First-principles data

Q: What does SOGGA11 give for LiSrHfNbO₆ (#216)?
A: The isotropic shear modulus μ (Hill approximation) is 93.92 GPa, the VRH-averaged elastic modulus E is 237.9 GPa, the single-crystal elastic constant C11 is 362.6 GPa, the single-crystal elastic constant C12 is 73.23 GPa and the single-crystal elastic constant C44 is 69.84 GPa.

Q: What does PET-OMat-S (machine-learned potential) give for Eu₆FeCoC₈ (#2)?
A: The isotropic shear modulus μ (Hill approximation) is 30.44 GPa, the VRH-averaged elastic modulus E is 80.31 GPa, the ν (Hill average) is 0.319, the aggregate compressional wave velocity VP is 4.027 km s⁻¹, the polycrystalline transverse sound velocity is 2.075 km s⁻¹ and the elastic-constant Debye temperature TD is 271.8 K.

Task: estimate the MACE-MPA-0 (machine-learned potential) result for Nb₂Cr₃Fe (#166).
Answer: isotropic shear modulus μ (Hill approximation) 67.60 GPa, VRH-averaged elastic modulus E 180.4 GPa, single-crystal elastic constant C11 271.8 GPa, single-crystal elastic constant C12 146.5 GPa, single-crystal elastic constant C13 126.0 GPa and single-crystal elastic constant C33 289.9 GPa

Task: estimate the PET-OMat-S (machine-learned potential) result for Zr₄ZnSnC₂ (#187).
Answer: isotropic shear modulus μ (Hill approximation) 61.88 GPa, VRH-averaged elastic modulus E 156.3 GPa, single-crystal elastic constant C11 223.4 GPa, single-crystal elastic constant C12 75.15 GPa, single-crystal elastic constant C13 61.08 GPa and single-crystal elastic constant C33 161.3 GPa

Q: What does DFT (LDA) give for Ba₂MgSeO₆ (#225)?
A: The isotropic shear modulus μ (Hill approximation) is 87.06 GPa, the VRH-averaged elastic modulus E is 216.9 GPa, the single-crystal elastic constant C11 is 220.8 GPa, the single-crystal elastic constant C12 is 102.7 GPa and the single-crystal elastic constant C44 is 113.0 GPa.

Task: estimate the DFT-r2SCAN result for Sc₃HfCd₄ (#123) (constrained to the Sc₃HfZn₄ lattice).
Answer: isotropic shear modulus μ (Hill approximation) 51.27 GPa, VRH-averaged elastic modulus E 138.9 GPa, single-crystal elastic constant C11 183.3 GPa, single-crystal elastic constant C12 146.6 GPa, single-crystal elastic constant C13 147.7 GPa and single-crystal elastic constant C33 180.5 GPa

Q: What does MACE-MPA-0 (machine-learned potential) give for CoIr2Pd2 (I4/mmm)?
A: The isotropic shear modulus μ (Hill approximation) is 108.1 GPa, the VRH-averaged elastic modulus E is 282.9 GPa, the single-crystal elastic constant C11 is 450.1 GPa, the single-crystal elastic constant C12 is 118.4 GPa, the single-crystal elastic constant C13 is 194.0 GPa and the single-crystal elastic constant C33 is 313.1 GPa.

Task: estimate the SevenNet-0 (machine-learned potential) result for Bi₂CF₂ (#164).
Answer: isotropic shear modulus μ (Hill approximation) 20.86 GPa, VRH-averaged elastic modulus E 52.35 GPa, single-crystal elastic constant C11 89.93 GPa, single-crystal elastic constant C12 42.31 GPa, single-crystal elastic constant C13 19.74 GPa and single-crystal elastic constant C33 31.97 GPa